First-principles data

formula  functional  energy relative to the starting structure [eV]
configuration 367895 of 1 Ga and 3 H on Si(001)  Ours   (PBEsol)  0.17